Zr2Zn3Ga3 (Pmmm) was studied in r2SCAN, where its modulus of rigidity (G) equals 78.5 GPa, its Young's modulus E equals 191 GPa, its transverse contraction ratio equals 0.22, its crystallographic density Dx equals 7.43 g/cm^3, its hydrostatic bulk modulus equals 113 GPa and its universal anisotropy factor AU equals 0.01.